crystal  symmetry  system  theory  remark  result
L12 Pd3Fe  Pm-3m  neutral Pd-on-Fe antisite, 32-atom cell, Fe-rich  PBEsol  -  defect formation enthalpy ΔH_f 0.23 eV
MoSTe  -  sheet  r²SCAN  -  cell length a 3.367 Å; nearest-neighbor distance averaged over all atoms 2.525 Å; thickness between the outermost atoms 3.351 Å; mean Mo–neighbor distance (6 nearest neighbors) 2.571 Å
In6PNAs2Sb2  P1  -  MACE-MPA-0 (machine-learned potential)  -  polycrystalline shear modulus in the Voigt-Reuss-Hill approximation 21.77 GPa; VRH Young's modulus 57.65 GPa; highest zone-center phonon frequency of the computed cell 398.2 cm^-1; energy of mixing ΔE_mix (reference states: In3PAsSb and In3NAsSb, both in space group Cm) 5.280 meV/atom; ν (Hill average) 0.324; Vickers hardness (empirical model) 3.287 GPa
YCl  R-3m  2D slab, 3 layers  r²SCAN+D3(BJ)  -  DOS near E_F (about ±0.2 eV) 1.799 states/eV per atom
Ru2IrAg  Pmmm  -  PBE  -  cell length a 2.715 Å; b lattice parameter 3.900 Å; lattice constant c 5.640 Å; ρ_calc 13.96 g/cm³; nearest-neighbor distance averaged over all atoms 2.635 Å; shortest interatomic contact 2.563 Å
AgIn  C2/m  (100) facet, 9.6 Å film  PBE  -  work function 4.05 eV
WMoS3Se  Cm  2D slab, 2 layers  rev-vdW-DF2  doubtful  ionization potential (IP) 5.85 eV
YNiAl  P-62m  neutral Al_Ni (9-fold site), 27-atom cell  LDA  -  DOS near E_F (about ±0.4 eV) 0.684 states/eV per atom